Computed values

| Crystal | Symmetry | Functional | Result |
|---|---|---|---|
| FeCo2Pt3 | Cmmm | r²SCAN | absolute local spin moment on Fe including SOC 3.39 Bohr magnetons; absolute local spin moment on Co including SOC 2.21 Bohr magnetons; absolute local spin moment on Pt including SOC 0.41 Bohr magnetons; total spin moment (SOC included) 8.66 μB per formula unit |
| CaBiO3 | P21/c | r²SCAN | electron DOS mass m_de 0.85 m0; N_c at 300 K 2e+19 per cm³; energy of the next conduction band above the lowest one 0.00 eV; effective hole mass 1.3 m0; valence-band density-of-states effective mass 4.0 m0; N_v at 300 K 2e+20 per cm³ |
| CrVO3 | R-3 | r2SCAN+U | energy above the convex hull 1 meV/atom; mass per unit volume 5.05 g/cm^3 |
| BaFe(PO4)(OH) | P212121 | r2SCAN+U | formation energy per atom -2.43 eV atom⁻¹ |